Computed values

HgBi2 [P-3m1] | vdW-DF2 | volume per atom 38.0 Å³ per atom
tetragonal BaWO4 | r2SCAN | volume per atom 16.9 Å³ per atom
Fr2ZrH6 [P-3m1] | HSE06 | volume per atom 21.6 Å³ per atom
TiPt2CoGe2 [P-6m2], at 6 gigapascals | PET-OMat-S (machine-learned potential) | volume per atom 14.3 Å³ per atom
SrHgSn2 [Cmcm] | PBEsol | volume per atom 29.2 Å³ per atom
BeCu2TiSe4 [I-42m] | r2SCAN | volume per atom 20.5 Å³ per atom
CoI3 [C2/m], under uniaxial strain of -0.8% in the [010] direction | rev-vdW-DF2 | volume per atom 30.3 Å³ per atom
Co2CuAl4 [I4/mmm] | PBEsol | volume per atom 13.3 Å³ per atom
Nb2MoIr3Co6 [Pmmm], biaxial ε_∥ = +2.4%, (001) plane | r2SCAN (remark: doubtful) | volume per atom 13.2 Å³ per atom
Nb2SSeTe2 [P3m1], P3m1 atomic arrangement with 10% mixed pairs | r2SCAN+rVV10 | volume per atom 24.1 Å³ per atom
Pd3S [Cmcm], under uniaxial strain of +1.5% in the [100] direction | PET-MAD-S 1.6 (machine-learned potential) | volume per atom 15.8 Å³ per atom
Ag2Cr3TaS8 [R-3m], FM configuration | PBEsol | volume per atom 18.4 Å³ per atom
Ti2Nb2Cu3 [P3m1] | r2SCAN | volume per atom 14.7 Å³ per atom
MoPdSi [Pnma] | PBEsol | volume per atom 14.1 Å³ per atom
LiNbO3-type ZnGeO3 | rigid-ion Morse (force field) | volume per atom 9.4 Å³ per atom
In8Ge3 [C2/m], biaxial ε_∥ = +2.4%, (001) plane | PBEsol | volume per atom 23.7 Å³ per atom